First-principles data

F on O's site in amorphous InGaZnO4 of low density (5.24 g/cm³), at an O site originally bonded to Ga at 1.91 Å, Zn at 1.95 Å, In at 2.17 Å / DD-PBE0 (remark: a learned potential made the glass; not checked against measurements; one site in one model) / Fermi level, counted upwards from the conduction band minimum, at which the ion takes two electrons and parts into a neutral O vacancy and a distant ion (charge +1): -0.24 eV